Compound; Symmetry; System; Theory; Remark; Result
ScZrRhCu; F-43m; +0.75% biaxial strain in the (001) plane; HSE06 hybrid DFT; -; volume 17.4 Å³/atom
tetragonal Ru4NiAl5; P4/mmm, No. 123; -; DFT (PBEsol); -; bulk modulus 208 GPa
monoclinic GaAl3As2BiSb; Cm, No. 8; -; DFT (PBEsol); -; volume 26.4 Å³/atom
trigonal W4CuAl3; P3m1, No. 156; -; HSE06 hybrid DFT; -; formation energy 0.24 eV/atom
monoclinic Cs2NaInI4; P2/m, No. 10; -; CAM-B3LYP; -; computed band gap 6.07 eV
Z phase (TaCrN); -; +0.75% (001) biaxial strain; MACE-MPA-0 (machine-learned potential); without LO-TO splitting; highest zone-center phonon frequency 402 cm-1
Gd2O3; R-3c; -; PBEsol+U; -; largest spin moment on one atom 6.849 μB
CsKRb2Mg4P4; I4mm; +2% biaxial strain in the (100) plane, other dimensions held; evGW@r2SCAN; -; computed band gap 2.68 eV
Sc4C2SbTe; P-6m2; -; DFT-LDA; doubtful: it includes the strain energy of another functional's geometry; formation energy -0.89 eV/atom
orthorhombic Be4Te3Se; Amm2, No. 38; -; PET-OMAD-S (machine-learned potential); -; volume 21.8 Å³/atom
trigonal RbLiZnO2; P3m1, No. 156; -; DFT (PBEsol); -; "elastic constant C13 39.36 GPa; elastic constant C33 155.6 GPa; elastic constant C44 39.48 GPa; Poisson's ratio (Hill average) 0.257; longitudinal speed of sound in a polycrystal 5.239 km/s; transverse speed of sound in a polycrystal 2.995 km/s"
trigonal Zn2SeTe; P3m1, No. 156; -; r2SCAN+rVV10+SOC; -; hole mass (harmonic mean over directions) 0.245 m_e